{"formula": "DyFe6Ge6", "sg": "Cmcm", "xc": "r2SCAN", "shear modulus of elasticity [GPa]": 82, "E-modulus [GPa]": 203}
{"formula": "α-tetraphosphorus trisulfide", "xc": "r²SCAN+rVV10", "shear modulus of elasticity [GPa]": 6, "E-modulus [GPa]": 15}
{"formula": "trigonal InTe₂", "sg": "P3̄m1, No. 164", "xc": "r²SCAN+rVV10", "shear modulus of elasticity [GPa]": 15, "E-modulus [GPa]": 40}
{"formula": "tetragonal BaRh₂P₂", "sg": "I4/mmm, No. 139", "xc": "r2SCAN", "shear modulus of elasticity [GPa]": 49, "E-modulus [GPa]": 126}